Calculations on an intermediate of the gas-phase protolysis Co(EtCp)2 + HI → Co(EtCp)I + EtCpH (doublet, whose only reacting bonds are the old Co-C and the new H-C; EtCpH: 1-ethylcyclopentadiene) with PW6B95-D3(BJ)//ωB97X-D3(BJ) (remark: not checked against measurements) yield a ΔH(298 K) relative to separated reactants of 39.9 kJ mol⁻¹.
Calculations on the initial complex formed between SiHCl2OH and H2O in the gas phase before protolytic cleavage to SiCl2(OH)2 and H2 (multiplicity = 1) with ωB97M-V//ωB97X-D3(BJ) (remark: not checked against measurements) yield a ΔH(298 K) relative to separated reactants of -28.8 kJ mol⁻¹.